- InN, (10-10) slab, roughly 12 angstroms thick: DFT-PBEsol IP 5.2 eV
- Sn5GeS3Se3, nanosheet: DFT-HSE06 (remark: doubtful: the step to a band edge, which was taken from another method's bands, may not hold here) IP 4.6 eV
- AlScN2, (110) slab, ≈8-Å-thick layer, film plane {100} in the underlying cubic frame, outermost Sc exchanged for Lu: DFT (LDA) IP 2.7 eV
- orthorhombic GaIn2As3 (100) (space group #44), 4.2-Å-thick slab: AM05 IP 5.0 eV
- trigonal Cd2SeTe (11-20) (space group #156), 4.4-Å-thick slab: DFT (LDA) IP 5.8 eV
- rhombohedral BiAsSeTe2 (space group #160), nanosheet, N = 2 layers: optB86b-vdW (remark: doubtful) IP 5.1 eV
- InAlP2 (space group P3m1), (11-20) surface, 6.0 Å film: DFT (LDA) IP 5.8 eV
- rock-salt SrTe (110) (space group #225), 9.4-Å-thick slab: DFT-PBEsol IP 4.3 eV